Computed values

Compound & Case & Method & Remark & Length of the breaking Si-H bond in the transition state [Å] & Imaginary frequency of the transition state (magnitude, rigid slab) [cm-1] & Transition-state net Bader charge of the adsorbate [e] & Zero-point energy correction to the forward activation energy [eV] \\
\hline
H loss from SiH$_{3}$CH$_{3}$* to form SiH$_{2}$CH$_{3}$* and H* on the Si-terminated (112) facet of tetragonal-phase MoSi$_{2}$ already carrying 16.9 Si adatoms per nm² & in-plane cell area 1.24 nm² & rev-vdW-DF2 & the layer has a lower arrangement that the search missed; the surface itself rearranges; counts from the reactant's rearranged layer & 1.64 & 248 & -0.10 & -0.07 \\
SiH$_{3}$Cl(ads) → SiH$_{2}$Cl(ads) + H(ads) on CoSi$_{2}$(111) (Si termination, Cl precoverage 9.9 nm⁻²) & in-plane cell area 1.12 nm² & rev-vdW-DF2 & the layer has a lower arrangement that the search missed; the surface itself rearranges; the layer rearranges into a higher form than its reference, and a lower one may exist; may include a further rebuilding of the surface; DFT didn't follow the whole path & 2.01 & 961 & -0.17 & -0.06 \\
H loss from SiH$_{3}$Cl* to form SiH$_{2}$Cl* and H* on the Si-terminated (112) facet of tetragonal-phase WSi$_{2}$ already carrying 9.6 Si adatoms per nm² & in-plane cell area 1.24 nm² & rev-vdW-DF2 & the surface itself rearranges & 1.62 & 353 & -0.24 & -0.08 \\